DFT results

ethylenediamine-assisted hydrolysis of the Si–N bond in the silicon nitride cluster model Si(NH₂)₃-N(SiH₃)₂ in aqueous solution, 3 further explicit waters, etchant at 1 mol/L, associative path by ωB97M-V/SMD//B3LYP-D4 (remark: this method missed its lab check) → electronic energy of the reactant complex relative to the separated reactants -42.4 kJ/mol, electronic energy of the first transition state relative to the separated reactants (Si-O forms and H transfer) -4.0 kJ/mol, electronic energy of the first intermediate relative to the separated reactants (adduct) -24.2 kJ/mol, electronic energy of the second transition state relative to the separated reactants (H transfer) -8.7 kJ/mol, electronic energy of the second intermediate relative to the separated reactants (adduct) -65.7 kJ/mol, electronic energy of the third transition state relative to the separated reactants (Si-N breaks) 15.5 kJ/mol